Computed values

RPBE predicts that the Nb2Ti3Zn2N4(0001) surface in R-3m (remark: on (0001), next to Zn) has a barrier to splitting gaseous CO2 in RPBE of 1 eV and a transition-state energy for splitting CO2 in RPBE of 1.00 eV.